Computed values

Al₅P₂AsSb₂ (space group Imm2), under an applied pressure of 3 GPa | r²SCAN | volume 23.4 Å3/atom
Cd₂Mg₅S₄Se₃ (space group R3m) | PET-OMat-S (machine-learned potential) | volume 25.5 Å3/atom
Ta₂HfGe₃C₆ (space group P3m1) | HSE06 | volume 13.4 Å3/atom
K3LuH2F4 (space group C2/m) | HSE06 | volume 19.4 Å3/atom